Computed values

According to PBEsol, Cd3SiS (P3m1) (on the lattice of Ca3SiS) has an electronic density of states near the Fermi level (within about 0.2 eV) of 0.227 states/eV per atom.
According to r2SCAN, MoTi (R-3m, No. 166) has an electronic density of states near the Fermi level (within about 0.2 eV) of 1.151 states/eV per atom, a mean magnitude of the group velocity on the Fermi surface of 4.196 10⁵ m/s and an energy relative to the Cmmm phase of 271.7 meV/atom.
According to r2SCAN, SnSi2 (I4/mmm, No. 139) (-2.25% (110) biaxial strain) has an electronic density of states near the Fermi level (within about 0.2 eV) of 0.437 states/eV per atom, a mean magnitude of the group velocity on the Fermi surface of 13.18 10⁵ m/s and an average in-plane stress (σ_xx + σ_yy)/2 (tensile > 0) of -3.716 GPa.
According to LDA, Hg3ScC (Pm-3m, No. 221) has an electronic density of states near the Fermi level (within about 0.2 eV) of 0.551 states/eV per atom, a shear modulus (VRH average) of 14.36 GPa, an E_VRH of 40.83 GPa, a stiffness matrix element C11 of 111.8 GPa, a stiffness matrix element C12 of 73.91 GPa and a stiffness matrix element C44 of 11.92 GPa.
According to WC, Cu3Ni (I4/mmm) (-2% uniaxial strain along [100]) (remark: doubtful: the average over energy may be far from the value at the Fermi level itself, and can even change the other way) has an electronic density of states near the Fermi level (within about 0.2 eV) of 0.478 states/eV per atom.
According to LDA, oP10-chromium tetraboride has an electronic density of states near the Fermi level (within about 0.2 eV) of 0.082 states/eV per atom.
At the TPSS level, Ta2Nb2Si3Ge (Pm) (+1.5% biaxial strain in the (001) plane, other dimensions held) shows an electronic density of states near the Fermi level (within about 0.2 eV) of 0.417 states/eV per atom.
According to PBEsol, Ga4Sb3P (P-43m, No. 215) (+0.5% (001) biaxial strain) has an electronic density of states near the Fermi level (within about 0.2 eV) of 0.020 states/eV per atom, a strain energy of 0.254 meV/atom and an average in-plane stress (σ_xx + σ_yy)/2 (tensile > 0) of 0.448 GPa.
At the PW91 level, Pt4MgAu (P-6, No. 174) shows an electronic density of states near the Fermi level (within about 0.2 eV) of 0.636 states/eV per atom.
According to LDA, Co3ScB2 (P6/mmm, No. 191) has an electronic density of states near the Fermi level (within about 0.2 eV) of 0.550 states/eV per atom.
At the PBEsol level, CoFeCa2O6 (Fm-3m, No. 225) (lattice parameters set to Sr2FeCoO6 values) shows an electronic density of states near the Fermi level (within about 0.2 eV) of 0.435 states/eV per atom, a spin polarisation in the vicinity of the Fermi level of -63.44 % and a highest spin moment of any atom of 2.707 μ_B.
At the PBE+D3 level, AgInTe2 (R3m) (+1.6% biaxial strain in the (11-20) plane) shows an electronic density of states near the Fermi level (within about 0.2 eV) of 0.186 states/eV per atom, a mean magnitude of the group velocity on the Fermi surface of 3.391 10⁵ m/s, a strain energy of 2.493 meV/atom and an average in-plane stress (σ_xx + σ_yy)/2 (tensile > 0) of 0.755 GPa.